With HSE06 hybrid DFT, we obtain for Sr6NiPt in P312 a transverse speed of sound in a polycrystal of 1.744 km/s and an elastic Debye temperature of 165.4 K. With r2SCAN+D4, we obtain for Ba₂Sr₇ in P3̄1m, #162 a calculated gap between filled and empty levels of 0.000 eV. Calculations on strontium substituting for lanthanum (SrLa) (15-fold site) in La₃Cu in Pnma, #62 (sublattice concentration 1/24) with DFT (PBEsol) yield a substitution energy of 0.35 eV. Calculations on a neutral Ni vacancy (site 1 of 2) in Ni6InSb in P-6m2 (24-atom cell) with r2SCAN+rVV10 yield a density of states within about 0.4 eV of the Fermi level of 0.865 states/eV per atom. Calculations on a (101̄0)-oriented surface of Ti₂Ni₃Cu₃ in R32, #155 (film 7.8 angstroms in thickness) with SOGGA (remark: doubtful: it includes the strain energy of another functional's geometry) yield a surface energy of 2.40 J/m². Calculations on a (001) thin film of SrPd₅Bi₂ (with a thickness of about 12 Å, orientation given in the ordered crystal's own axes) with HSE06 hybrid DFT yield a calculated band gap of 0.00 eV. Calculations on a neutral sulfur antisite on the selenium site (SSe) in W₂SSeTe₂ in P3m1, #156 (pure-element reservoirs, 24-atom supercell) with DFT-LDA (remark: doubtful: it includes the strain energy of another functional's geometry) yield a formation energy of -0.69 eV. With PET-OMat-S (machine-learned potential), we obtain for copper substituting for manganese (CuMn) (site 1 of 3) in MnGa in R3̄m, #166 (sublattice concentration 1/13) a substitution energy of 0.37 eV.